| Compound | System | Theory | Quadrupole coupling eQVzz/h of ⁶⁷Zn [MHz] | Net spin on the atom (in its Voronoi cell) [electrons] |
|---|---|---|---|---|
| wurtzite zinc oxide | N-Zn pair (N_O–Zn_i), charge +2, spin 1/2, about C1 symmetry, nucleus: Zn with 3 O at 1.95 to 1.97 Å and 1 N at 2.09 Å, 2.09 Å from the atom with the most spin | DD-PBE0 on HSE06 geometries | 17.1 | 0.040 |